When Y3Co2Al9 [C2/m] is calculated with LDA, the density of states within about 0.4 eV of the Fermi level is 0.439 states/eV per atom.
When a neutral vacancy on the silver sublattice in Pd3AgCu2 [P4/mmm] (24-atom supercell, elemental reference states) is calculated with rev-vdW-DF2 (remark: doubtful: it includes the strain energy of another functional's geometry), the formation energy is 1.61 eV.
When iron-site ruthenium in CuAl2-type FeGe2 (substituted fraction x = 1/8) is calculated with PBEsol, the density of states within about 0.4 eV of the Fermi level is 0.554 states/eV per atom, the spin polarisation near the Fermi level is -29.59 %, the net spin moment of the cell is 7.862 μB and the largest spin moment on one atom is 1.379 μB.
When a (110)-cut slab of Y2NiIn (film thickness ~7 Å, plane indexed on the ordered lattice, Ga replacing the outermost In atoms) is calculated with PBEsol, the mean distance to the nearest neighbour is 2.892 Å, the height between the outermost atoms is 4.810 Å and the distance from a replaced site to the nearest atom of the rest of the film is 3.083 Å.
When aluminum-site antimony in L12 Ni3Al (substituted fraction x = 1/8) is calculated with PBEsol, the density of states within about 0.4 eV of the Fermi level is 0.947 states/eV per atom and the largest spin moment on one atom is 0.215 μB.
When boron-site aluminum in MnB2TiO6 [R-3] (dopant: Al, 25%) is calculated with AK13, the net spin moment of the cell is 10 μB and the largest spin moment on one atom is 4.667 μB.
When WNi5PtCu5 [Cm] is calculated with EAM (force field) (remark: doubtful: it relaxed to a cell whose proportions differ from the given one's by over 8%), the shear modulus (Hill average) is 52.46 GPa, the Young's modulus (Hill average) is 142.2 GPa, the highest zone-centre vibration of the computed cell is 291.6 cm⁻¹, the energy of mixing from WPt6Cu5 and WNi6Cu5 in the Cmmm structure is -13.10 meV/atom, the Poisson's ratio (Hill average) is 0.355 and the longitudinal speed of sound in a polycrystal is 4.470 km/s.
When a Cu3Ge(100) slab [I4/mmm] (14.7 Å thick layer) is calculated with mBEEF, the work function is 4.72 eV. Measurements on Cu3Ge (ε1 (orthorhombic), Pmmn) find a work function of 4.47 eV (film, epitaxial on c-plane sapphire, twinned, average over surface, KPFM).
We ran BEEF-vdW on a Ti2Ni3Si4(110) slab [Cmce] (7.0 Å thick layer) and found that its density of states within about 0.2 eV of the Fermi level is 0.551 states/eV per atom.
When a neutral vacancy on the tellurium sublattice in SrTeO4 [I41/a] (24-atom supercell, elemental reference states) is calculated with r²SCAN (remark: doubtful: two programs disagree under PBEsol), the formation energy is 12.34 eV.
We ran MS-PBEl on TaNbMnRu3 [I4/mmm] (remark: doubtful: it includes the strain energy of another functional's geometry) and found that its formation energy is -0.32 eV/atom.
When a neutral C interstitial in TaRhNi2 [Amm2] (32-atom cell) is calculated with r2SCAN+rVV10, the density of states within about 0.4 eV of the Fermi level is 0.487 states/eV per atom.
When Ga5P4As [I-4m2] is calculated with r²SCAN, the formation energy is -0.50 eV/atom.
When an YIrSn(001) slab [Pnma] (4.0 Å thick layer) is calculated with PBEsol, the surface energy is 1.26 J/m2.
When Si substituting for Ga in ScAuGa [P-6m2] (1 in 12) is calculated with r2SCAN+SOC (remark: doubtful), the density of states within about 0.4 eV of the Fermi level is 0.446 states/eV per atom.
When the (100) surface of In2PAs [Pmn21] (10.6 Å film) is calculated with PBEsol, the electron affinity is 4.15 eV.
When TiMoCo6 [Pmm2] is calculated with PBEsol+DMFT, the largest lasting moment of a d shell in the paramagnet is 0.506 μB, the largest instantaneous moment of a d shell is 1.784 μB and the mass enhancement of the quasiparticles is 1.745.
We ran r2SCAN+D3(BJ) on a two-dimensional crystal of Li2HfCl6 [R-3] (3-layer stack) and found that its ionization potential is 8.44 eV.
We ran r²SCAN on the (100) surface of MgCu2GeSe4 [I-42m] (11.4 Å film) and found that its ionization potential is 5.92 eV.
We ran HSE06+D3 on a two-dimensional crystal of CdAt2 [R-3m] (4-layer stack) and found that its cleavage energy is 0.16 J/m2.
When In5Ga3P4As4 [Cm] is calculated with HSE06, the hole mass (harmonic mean over directions) is 0.183 m_e and the energy of mixing from In2PAs and Ga2PAs in the Pmc21 structure is 25.44 meV/atom.
When LiBa2Sr2Bi3O12 [Fmmm] is calculated with r2SCAN0 (remark: doubtful: it includes the strain energy of another functional's geometry), the energy of mixing from LiBa4Bi3O12 and LiSr4Bi3O12 in the Im-3m structure is 1.361 meV/atom.
When platinum-site lithium (next to 3 Pt and 3 Te) in mitrofanovite Pt3Te4 (substituted fraction x = 1/12) is calculated with r2SCAN+SOC (remark: doubtful: it includes the strain energy of another functional's geometry), the substitution energy is 0.68 eV.
We ran r²SCAN on a SrCaInN(001) slab [Cmcm] (14.8 Å thick layer) and found that its density of states within about 0.2 eV of the Fermi level is 0.330 states/eV per atom.
When antimony-site lead in La3CSb [P63/mmc] (substituted fraction x = 1/6) is calculated with PBEsol, the density of states within about 0.4 eV of the Fermi level is 0.794 states/eV per atom.
We ran r2SCAN+D3(BJ) on Zr2PtS6 [C2/m] and found that its electron effective mass is 0.99 m_e.
When silicon-site magnesium in 3C-SiC (substituted fraction x = 1/27) is calculated with PBE0, the calculated widest gap near the Fermi level is 1.048 eV, the calculated gap between filled and empty levels is 0.000 eV, the net spin moment of the cell is 2 μB and the largest spin moment on one atom is 0.205 μB. In experiments on undoped SiC (3C, F-43m), the band gap is 2.39 eV (298 K).
We ran r²SCAN on Pt4Ni [I4/m] and found that its volume is 14.5 Å³/atom.
When Mn substituting for Co in CoPt3 [Pm-3m] (1 in 8) is calculated with PBEsol, the substitution energy is -0.86 eV.
When Ti2FeRh2CuAl2 [P-4m2] is calculated with PBEsol+DMFT, the largest lasting moment of a d shell in the paramagnet is 0.410 μB and the largest instantaneous moment of a d shell is 1.726 μB.
When RhCoNiAl3 [P3m1] is calculated with HSE06, the density of states within about 0.2 eV of the Fermi level is 0.208 states/eV per atom, the spin polarisation near the Fermi level is 30.01 % and the largest spin moment on one atom is 1.502 μB.
When the (10-11) surface of Hf2CN4 [P-3m1] (8.5 Å film) is calculated with HISS+SOC, the calculated band gap is 4.49 eV.